Simulation summary

[ωB97X-D3(BJ)] the gas-phase ligand exchange TiI4 + Al(CH3)3 → Ti(CH3)I3 + Al(CH3)2I: ΔS_rxn at 298 K and 1 bar = 25.3 J/(mol K), reaction zero-point energy change ΔE_ZPE = 0.1 kJ/mol